HSE06-D3(BJ) on r2SCAN+rVV10 geometries predicts that an antiparallel heterobilayer of PtSe₂ on SnS₂ undergoing interlayer sliding from AbC AcB to AbC BaC (anion positions in capital letters, lowest plane first, strained to remove the lattice mismatch) (remark: not checked against measurements) has a change in the electrostatic potential step (top vacuum minus bottom vacuum) of -138.0 mV and an out-of-plane 2D switchable polarisation (magnitude of ΔPz/2) of 0.611 pC/m.